Computed values

PET-OMat-S (machine-learned potential) run on WTiO5 (Amm2), ε_biax = -2.4% in the (001) plane finished: volume = 13.0 A^3/atom
revPBE run on Bi2Hg (Fmmm) finished: volume = 33.2 A^3/atom